Task: estimate the PET-OMat-S (machine-learned potential) result for CsKCa2Bi2 (P4mm, no. 99).
Answer: frequency of the lowest Γ-point optical mode (negative values denote imaginary frequencies) 41.19 cm⁻¹